Calculated properties

Crystal & Case & Functional & Remark & Born effective charge Z* of Zr (average) [e] & Born effective charge Z* of O (average) [e] \\
\hline
monoclinic ZrO$_2$ (P21/c) & clamped to the polar phase's (111) plane at 0% biaxial strain, in its own lowest orientation & r²SCAN+rVV10 & the monoclinic phase is strongly distorted & 5.35 & -2.68 \\